Formula; Symmetry; Functional; Remark; Formation energy referenced to the C2/m phases of Rb2SrSn2Se4 and Rb2SrPb2Se4 [meV atom⁻¹]
monoclinic Rb2SrSnPbSe4; Cm; DFT-LDA; doubtful: it includes the strain energy of another functional's geometry; 0.457